Simulation summary

CaScIn6 (P4/mmm) was studied in r²SCAN, where its calculated band gap equals 0.0 eV.
Within HSE06, Bi2Te (P-3m1) is found to have a calculated band gap of 0.0 eV.
Within HSE06, SrInSe2 (P1) is found to have a calculated band gap of 1.8 eV.
Within HSE06, AuRhS2 (C2/c) is found to have a calculated band gap of 1.1 eV.
Within HSE06, C7H6N4O2 (P21/c) is found to have a calculated band gap of 3.4 eV.
Within r²SCAN+rVV10, Ba2RhPt (R3m) is found to have a calculated band gap of 0.0 eV.
CrTi6O12 (P-1) was studied in r²SCAN+U, where its calculated band gap equals 0.5 eV.
Within HSE06, MnCrV4O12 (P1) is found to have a calculated band gap of 1.5 eV.
Sr2CrPuO6 (P-1) was studied in r²SCAN+U, where its calculated band gap equals 1.3 eV.
Within r²SCAN, Li6Rh2O7 (P-1) is found to have a calculated band gap of 0.1 eV.
SrPb2OsO6 (P21/c) was studied in HSE06, where its calculated band gap equals 0.4 eV.
Na4Pd3PaO8 (C2/m) was studied in HSE06, where its calculated band gap equals 0.0 eV.